When the Mössbauer signal from 119Sn nuclei in Al2Sn(BO3)2F2 (I4_1/amd, #141) is calculated with DFT-r2SCAN, the Sn Mössbauer shift δ (w.r.t. CaSnO3 or SnO2) is 3.23 mm/s, the electric quadrupole splitting at the tin nucleus is 1.77 mm/s, the principal EFG component Vzz at the Sn site is -21.0 ×10²¹ V/m² and the EFG asymmetry parameter η at the Sn site is 0.32. We ran r²SCAN+rVV10 on the Mössbauer signal from 119Sn nuclei in Cu2SnI4 (C2/m, #12) and found that its Sn Mössbauer shift δ (w.r.t. CaSnO3 or SnO2) is 4.04 mm/s, its electric quadrupole splitting at the tin nucleus is -0.10 mm/s, its principal EFG component Vzz at the Sn site is 1.22 ×10²¹ V/m² and its EFG asymmetry parameter η at the Sn site is 0.11. When the 119Sn Mössbauer spectrum of Sr2GaSn (Amm2) is calculated with DFT-r2SCAN, the Sn Mössbauer shift δ (w.r.t. CaSnO3 or SnO2) is 1.89 mm/s, the electric quadrupole splitting at the tin nucleus is 0.73 mm/s, the principal EFG component Vzz at the Sn site is -7.76 ×10²¹ V/m² and the EFG asymmetry parameter η at the Sn site is 0.95. When the Mössbauer signal from 119Sn nuclei in La2SnBi6 (C2/m, #12) is calculated with r²SCAN+rVV10, the Sn Mössbauer shift δ (w.r.t. CaSnO3 or SnO2) is 2.66 mm/s, the electric quadrupole splitting at the tin nucleus is -2.09 mm/s, the principal EFG component Vzz at the Sn site is 25.0 ×10²¹ V/m² and the EFG asymmetry parameter η at the Sn site is 0.25. When the Mössbauer signal from 119Sn nuclei in NiSnGe (F-43m, #216) is calculated with DFT-r2SCAN, the Sn Mössbauer shift δ (w.r.t. CaSnO3 or SnO2) is 1.91 mm/s and the electric quadrupole splitting at the tin nucleus is 0.00 mm/s. When the Mössbauer signal from 119Sn nuclei in SrMg2ZnSn (I4mm, #107) is calculated with DFT-r2SCAN, the Sn Mössbauer shift δ (w.r.t. CaSnO3 or SnO2) is 1.87 mm/s, the electric quadrupole splitting at the tin nucleus is -0.41 mm/s, the principal EFG component Vzz at the Sn site is 4.95 ×10²¹ V/m² and the EFG asymmetry parameter η at the Sn site is 0.00. When the Mössbauer signal from 119Sn nuclei in Zr7Sn (Fm-3m, #225) is calculated with DFT-r2SCAN, the Sn Mössbauer shift δ (w.r.t. CaSnO3 or SnO2) is 1.50 mm/s and the electric quadrupole splitting at the tin nucleus is 0.00 mm/s. We ran r²SCAN+rVV10 on the Mössbauer signal from 119Sn nuclei in InSn2Bi (Fm-3m, #225) and found that its Sn Mössbauer shift δ (w.r.t. CaSnO3 or SnO2) is 2.92 mm/s and its electric quadrupole splitting at the tin nucleus is 0.00 mm/s. When the Mössbauer signal from 119Sn nuclei in Zr6Sn2O (P4/mnc, #128) is calculated with DFT-r2SCAN, the Sn Mössbauer shift δ (w.r.t. CaSnO3 or SnO2) is 1.53 mm/s, the electric quadrupole splitting at the tin nucleus is 0.66 mm/s, the principal EFG component Vzz at the Sn site is -7.12 ×10²¹ V/m² and the EFG asymmetry parameter η at the Sn site is 0.88. We ran r²SCAN+rVV10 on the 119Sn Mössbauer spectrum of KSnBi (P63mc) and found that its Sn Mössbauer shift δ (w.r.t. CaSnO3 or SnO2) is 2.45 mm/s, its electric quadrupole splitting at the tin nucleus is 1.08 mm/s, its principal EFG component Vzz at the Sn site is -13.0 ×10²¹ V/m² and its EFG asymmetry parameter η at the Sn site is 0.00. When the Mössbauer signal from 119Sn nuclei in InPuSn2Br8 (P-1, #2) is calculated with DFT-r2SCAN, the Sn Mössbauer shift δ (w.r.t. CaSnO3 or SnO2) is 3.99 mm/s, the electric quadrupole splitting at the tin nucleus is 0.92 mm/s, the principal EFG component Vzz at the Sn site is -11.1 ×10²¹ V/m² and the EFG asymmetry parameter η at the Sn site is 0.19. When the Mössbauer signal from 119Sn nuclei in Mn2Rh3Sn (Cmmm, #65) is calculated with DFT-r2SCAN, the Sn Mössbauer shift δ (w.r.t. CaSnO3 or SnO2) is 1.29 mm/s, the electric quadrupole splitting at the tin nucleus is 0.24 mm/s, the principal EFG component Vzz at the Sn site is 2.55 ×10²¹ V/m² and the EFG asymmetry parameter η at the Sn site is 0.98.